ZnSiN2 in I-42d | MS0 | CBM effective mass 0.32 mₑ
LaHfSbO6 in P312 | DFT-r2SCAN | CBM effective mass 0.55 mₑ